At the the study of adsorption in HSE06 (starting from r2SCAN's structures) level, the (210) orthorhombic WCrB surface in Pnma shows an adsorption energy of H by HSE06 of -1.14 eV.
According to the study of adsorption in HSE06 (starting from r2SCAN's structures), the (01-12) trigonal ScZr2N3 surface in P-3m1 has an adsorption energy of H by HSE06 of -0.20 eV, an adsorption energy of Cl by HSE06 of -2.31 eV and an adsorption energy of H less that of Cl by HSE06 of 2.11 eV.
At the the study of adsorption in HSE06 (starting from r2SCAN's structures) level, the (01-12) delafossite silver indium oxide surface in R-3m (remark: at this coverage) shows an adsorption energy of H by HSE06 of -0.17 eV.
According to the study of adsorption in HSE06 (starting from r2SCAN's structures), the (111) cubic Sc3GaO6 surface in Ia-3 has an adsorption energy of H by HSE06 of 0.75 eV.